Within ωB97X-D3(BJ), gaseous SePhCl⁻ (doublet, anion of: chloro(phenyl)selenium) is found to have a Se-C distance (center to ligand) of 1.897 Å, a Se-Cl distance of 2.787 Å and a C-Se-Cl angle of 98 degrees.